First-principles data

* Bi25VO40 in C2: r²SCAN switching barrier upper bound 77.5 meV/atom, polar well depth upper bound 77.5 meV/atom, ideal switching field upper bound 136 MV/cm, non-polar reference's energy above the crystal 77.5 meV/atom
* PtSiS in Pca21: r²SCAN switching barrier upper bound 338 meV/atom, ideal switching field upper bound 37.3 MV/cm, non-polar reference's energy above the crystal 338 meV/atom
* Ag3(NO3)2(N3) in Cmc21: r²SCAN switching barrier upper bound 794 meV/atom, polar well depth upper bound 31.0 meV/atom, non-polar reference's energy above the crystal 31.0 meV/atom
* CuNiF4 in Pc: r²SCAN+U switching barrier upper bound 310 meV/atom, polar well depth upper bound -17.5 meV/atom, ideal switching field upper bound 251 MV/cm, non-polar reference's energy above the crystal -17.5 meV/atom